Within r2SCAN+rVV10, the reaction W-O + H2 → W-H + H-O of one molecule with one W-O bond in non-crystalline WO3 (at one 1.7 Å bond picked for a low product, with the attacked W bonded to 4 O, and the leaving O to 1 W, at the transition state) (remark: a learned potential made the glass; its cells are open ones, with large voids; reducing the cations instead may be far more favourable; the attacked bond doesn't fully break) is found to have a Bader charge on W at the site of attack of 2.88 e, a partial charge (Bader) on the leaving O of -0.96 e, a Bader charge of the molecule's attacking hydrogen of -0.36 e and a QTAIM charge of the transferred H atom of 0.47 e.